Computed values

Within r2SCAN+rVV10, orthorhombic BaMnGeS₄ [Fdd2] is found to have a CBM effective mass of 1.80 m_0. Within r2SCAN+rVV10, C15H10N2S [P-1] is found to have a CBM effective mass of 2.90 m_0. orthorhombic Ag₈SnTe₆ [Pmn2₁] was studied in r2SCAN+rVV10, where its CBM effective mass equals 0.22 m_0. Within r2SCAN+rVV10, monoclinic C₈H₁₆Cl₂N₄O₂ [P2₁] is found to have a CBM effective mass of 3.50 m_0.